Calculated properties

* Eu2IrIn8 [P4/mmm, No. 123]: PBE+U cell volume per atom 26 A^3/atom
* Sn2Pb3Si3 [P3m1, No. 156]: LAK cell volume per atom 33 A^3/atom